Computed values

According to DFT-r2SCAN, a neutral Mn vacancy in TiMnIr2 (space group P4/mmm) (Mn-rich) has a formation energy of 2.8 eV. According to DFT-r2SCAN, rhombohedral Ce4Si3S12 (space group R3c, rhombohedral) (remark: the magnetic order is undecided) has a largest atomic moment of 0.99 μB, a magnetisation of 0.11 T and a lead of parallel spins over the best other order of 0.0 meV per magnetic atom. At the the study of a defect (r²SCAN, against HSE06's band edges) level, a substitutional Sb impurity at the Te site in triclinic Sr7V4Te12O41 (space group P-1, triclinic) shows a defect's formation energy in mid-gap, under the growth that favours it of 0.96 eV. At the DFT-PBEsol level, monoclinic Co3In2O8 (space group C2/m, monoclinic) shows a mean surface energy of the equilibrium shape of 1.268 J/m², a flatness of the equilibrium shape of 1.03, an elongation of the equilibrium shape of 1.01 and a formation energy of a 5 nm particle of -1.186 eV per atom. At the r²SCAN, initial state alone level, trigonal AuGeTe (space group P-3m1, trigonal) (element: Te) shows a mean initial-state estimate of the Te 3d5/2 binding energy of 572.71 eV and a range of the initial-state estimates of Te 3d5/2 over the sites of 0.00 eV. According to RPBE, the (201) surface of Sc4GeTe3 (space group Cmmm) has an adsorption energy of N by RPBE of -0.48 eV. According to r²SCANh, orthorhombic BaNb2O6 (space group Pmma, orthorhombic) has a net magnetic moment of 0.0 μB per atom. At the DFT-r2SCAN level, the (103) surface of T′-La2CuO4 (space group I4/mmm) shows a work function of 4.9 eV. At the DFT-r2SCAN level, Y3RhGa3 (space group Cmcm) shows a formation energy of -0.8 eV per atom. According to HSE06+D3, Li2CdSnTe4 (space group I-4) has a calculated least direct gap of 2.05 eV, a calculated band gap with spin-orbit coupling of 1.56 eV, a density of 5.10 g/cm³ and an energy above competing phases of 28 meV/atom. At the r²SCAN+rVV10 level, the (210) surface of TiNiSi-type LaPtSn (space group Pnma) shows a work function of 3.4 eV. At the DFT-r2SCAN level, orthorhombic Fe7Ni5 (space group Cmmm, orthorhombic) shows an elongation of the equilibrium shape of 1.02, a flatness of the equilibrium shape of 1.018, a mean surface energy of the equilibrium shape of 2.37 J/m², a formation energy of a 5 nm particle of 0.176 eV per atom and a sphericity of the equilibrium shape of 0.95. At the DFT-r2SCAN level, the (100) surface of RuTeSe (space group P213) shows a surface energy of 0.9 J/m². According to DFT-r2SCAN, cubic Sm3Rh8Sn4 (space group Fm-3m, cubic) (remark: 4f moments left out) has a net magnetic moment of 0.0 μB per atom. At the r²SCAN+rVV10 level, Ba16HfSn7S32 (space group P1) shows a volume of 29 Å³ per atom. According to DFT-r2SCAN, CeCuAsN (space group P4/nmm) has a formation energy of -1.0 eV per atom.